InPdSc (P-62m, No. 189) by DFT-r2SCAN → first-neighbor distance r(Pd–In) 2.71 Å, first-neighbor distance r(Sc–Pd) 2.91 Å
ordered Cs1.5Rb0.5AuAs (Pm, No. 6) by r2SCAN+rVV10 → first-neighbor distance r(Au–As) 2.50 Å, first-neighbor distance r(Rb–Au) 3.59 Å, first-neighbor distance r(Cs–As) 3.61 Å, first-neighbor distance r(Cs–Au) 3.67 Å, first-neighbor distance r(Cs–Rb) 3.67 Å
CsRbPaBr6 (P-31c) by r2SCAN+rVV10 → first-neighbor distance r(Pa–Br) 2.80 Å, first-neighbor distance r(Rb–Br) 3.42 Å, first-neighbor distance r(Cs–Br) 3.64 Å
Ti2CoNi5 (Pbam) by DFT-r2SCAN → first-neighbor distance r(Ti–Co) 2.49 Å, smallest nickel–nickel separation d_min 2.51 Å
ordered SrPt2Ga0.5Al1.5 (P-4m2, No. 115) by DFT-r2SCAN → first-neighbor distance r(Pt–Al) 2.52 Å, first-neighbor distance r(Pt–Ga) 2.57 Å, first-neighbor distance r(Sr–Pt) 3.32 Å
Am5LiSe8 (I-4, No. 82) by DFT-r2SCAN → first-neighbor distance r(Li–Se) 2.89 Å, first-neighbor distance r(Am–Se) 2.92 Å
TaLaO4 (I41/a, No. 88) by DFT-r2SCAN → first-neighbor distance r(Ta–O) 1.87 Å, first-neighbor distance r(La–O) 2.51 Å
ordered Cs0.5Li0.5I (Cmc21, No. 36) by r2SCAN+rVV10 → first-neighbor distance r(Li–I) 2.72 Å, first-neighbor distance r(Cs–I) 3.86 Å
InK4I5 (I4/mmm, No. 139) by r2SCAN+rVV10 → first-neighbor distance r(In–I) 3.48 Å, first-neighbor distance r(K–I) 3.48 Å
Ti3Zr2S2 (C2/m, No. 12) by DFT-r2SCAN → first-neighbor distance r(Ti–S) 2.47 Å, first-neighbor distance r(Zr–S) 2.73 Å
GaBO3 (Pnma, No. 62) by DFT-r2SCAN → first-neighbor distance r(B–O) 1.37 Å, first-neighbor distance r(Ga–O) 1.96 Å
Pm(BH4)3 (Fm-3c) by DFT-r2SCAN → first-neighbor distance r(B–H) 1.22 Å, first-neighbor distance r(Pm–H) 2.38 Å